Simulation summary

Task: estimate the PBEsol result for monoclinic Ir<sub>2</sub>SSb<sub>2</sub>Se in No. 4 (remark: doubtful).
Answer: reciprocal of the direction-averaged inverse hole effective mass 0.416 m₀

Task: estimate the r2SCAN result for CaMgV4O10 in Amm2 (remark: doubtful).
Answer: reciprocal of the direction-averaged inverse hole effective mass 7.774 m₀

Task: estimate the TM result for orthorhombic CoPSe in No. 29 (remark: doubtful).
Answer: reciprocal of the direction-averaged inverse hole effective mass 0.422 m₀

Task: estimate the PBEsol+D3(BJ) result for triclinic Ge<sub>3</sub>Mg<sub>5</sub>O<sub>12</sub>Zn in No. 1 (remark: doubtful).
Answer: reciprocal of the direction-averaged inverse hole effective mass 6.914 m₀

Q: What does r2SCAN+rVV10 give for orthorhombic Al<sub>2</sub>MnO<sub>8</sub>W in No. 65 (remark: doubtful)?
A: The reciprocal of the direction-averaged inverse hole effective mass is 2.150 m₀.

Q: What does optB88-vdW give for monoclinic LaNbO<sub>8</sub>TaY in No. 5?
A: The reciprocal of the direction-averaged inverse hole effective mass is 1.808 m₀ and the alloy formation enthalpy from the C2 parent compounds La<sub>2</sub>TaNbO<sub>8</sub> and Y<sub>2</sub>TaNbO<sub>8</sub> is 12.35 meV/atom.

Task: estimate the r2SCAN+D3(BJ) result for an atomically thin sheet of monoclinic AsGe<sub>3</sub>P<sub>2</sub> in No. 12 (1-layer slab).
Answer: reciprocal of the direction-averaged inverse hole effective mass 1.217 m₀

Task: estimate the rev-vdW-DF2 result for Sn2ZrF8 in C2/m.
Answer: reciprocal of the direction-averaged inverse hole effective mass 1.144 m₀

Q: What does PBEsol+D3 give for rhombohedral CdO<sub>6</sub>Sn<sub>2</sub>Zn in No. 146?
A: The reciprocal of the direction-averaged inverse hole effective mass is 2.249 m₀ and the alloy formation enthalpy from the R3c parent compounds ZnSnO<sub>3</sub> and CdSnO<sub>3</sub> is 14.45 meV/atom.

Task: estimate the r2SCAN result for tetragonal Ag<sub>4</sub>Ba<sub>2</sub>Ca<sub>2</sub>F<sub>4</sub>STe<sub>3</sub> in No. 107.
Answer: reciprocal of the direction-averaged inverse hole effective mass 0.559 m₀ and alloy formation enthalpy from the P4mm parent compounds BaCaAg<sub>2</sub>Te<sub>2</sub>F<sub>2</sub> and BaCaAg<sub>2</sub>S<sub>2</sub>F<sub>2</sub> 20.97 meV/atom

Q: What does LDA give for trigonal CuH<sub>6</sub>IrK<sub>2</sub> in No. 164 (remark: doubtful)?
A: The reciprocal of the direction-averaged inverse hole effective mass is 1.552 m₀.

Task: estimate the r2SCAN result for orthorhombic Br<sub>2</sub>CaClNa in No. 63.
Answer: reciprocal of the direction-averaged inverse hole effective mass 1.423 m₀

Task: estimate the mBJ result for tetragonal CaN<sub>4</sub>O<sub>8</sub>Ta<sub>4</sub>Zn<sub>3</sub> in No. 111.
Answer: reciprocal of the direction-averaged inverse hole effective mass 0.500 m₀

Q: What does r2SCAN give for a two-dimensional crystal of CoTeMoO$_6$ in P2$_1$2$_1$2 (1L) (remark: not the ground state)?
A: The reciprocal of the direction-averaged inverse hole effective mass is 5.805 m₀ and the maximum spin magnetic moment on a single atom is 2.645 μB.

Q: What does r2SCAN give for tetragonal Br<sub>5</sub>PRb<sub>2</sub> in No. 107 (remark: doubtful)?
A: The reciprocal of the direction-averaged inverse hole effective mass is 2.155 m₀.

Q: What does WC give for monoclinic Al<sub>2</sub>CaO<sub>4</sub> in No. 11 (remark: doubtful)?
A: The reciprocal of the direction-averaged inverse hole effective mass is 1.135 m₀.

Q: What does PBEsol give for monoclinic AgCsS<sub>3</sub>Te in No. 14 (remark: doubtful)?
A: The reciprocal of the direction-averaged inverse hole effective mass is 0.935 m₀.

Q: What does HSE06 give for Ga2GeS in I-42d (remark: doubtful)?
A: The reciprocal of the direction-averaged inverse hole effective mass is 0.312 m₀.

Task: estimate the r2SCAN+D3(BJ) result for an atomically thin sheet of β-As<sub>2</sub>Te<sub>3</sub> in No. 166 (1-layer slab).
Answer: reciprocal of the direction-averaged inverse hole effective mass 0.248 m₀

Q: What does rVV10 give for a sheet of ZrSnSe4 in Cmc21 (2 layers)?
A: The reciprocal of the direction-averaged inverse hole effective mass is 0.432 m₀.

Q: What does mTASK give for tetragonal Cd<sub>2</sub>Hg<sub>2</sub>MgSe<sub>5</sub> in No. 119?
A: The reciprocal of the direction-averaged inverse hole effective mass is 0.357 m₀.

Task: estimate the PBEsol result for hexagonal C<sub>3</sub>CoP<sub>3</sub>Sr<sub>3</sub> in No. 176 (remark: doubtful: the gap is so narrow that the bands may be inverted).
Answer: reciprocal of the direction-averaged inverse hole effective mass 0.629 m₀

Task: estimate the r2SCAN result for monoclinic CdS<sub>3</sub>SeTeZn<sub>4</sub> in No. 5.
Answer: reciprocal of the direction-averaged inverse hole effective mass 0.504 m₀ and alloy formation enthalpy from the Imm2 parent compounds CdZn<sub>4</sub>Se<sub>4</sub>Te and CdZn<sub>4</sub>S<sub>4</sub>Te 4.999 meV/atom

Q: What does r2SCAN+rVV10 give for cubic H<sub>6</sub>K<sub>2</sub>Mn in No. 225 (remark: doubtful)?
A: The reciprocal of the direction-averaged inverse hole effective mass is 2.901 m₀.